Computed values

Crystal	Symmetry	Theory	Result
Ba2Zn2Pt2F3	No. 129	r2SCAN	formation enthalpy -2.34 eV per atom
LuVOs2	No. 221	r2SCAN	bulk modulus B 213 GPa